Simulation summary

## Cu6Zn2MgBa3 (space group C2/m, #12)
r2SCAN meta-GGA results
excess enthalpy over a mechanical mixture of R-3m BaMgCu2 and R-3m BaZnCu2: 5.866 meV atom⁻¹